hybrid DFT (HSE06) run on orthorhombic hafnium oxide (space group Pca21), complex formed by an aluminum substitutional on hafnium and a tantalum substitutional on hafnium, charge -1, spin 1/2, about C1 symmetry, nucleus: Hf with 7 O at 2.08 to 2.26 Å, 3.36 Å from the atom with the most spin (remark: hardly checked against measurements for such a metal; the electron may be partly the host's own; the isotropic part lacks core polarization) finished: smallest-magnitude principal value of the ¹⁷⁷Hf hyperfine tensor = 13.1 MHz, ¹⁷⁷Hf principal hyperfine coupling constant (middle by magnitude) = 14.1 MHz, principal component of A(¹⁷⁷Hf) with the largest absolute value = 14.7 MHz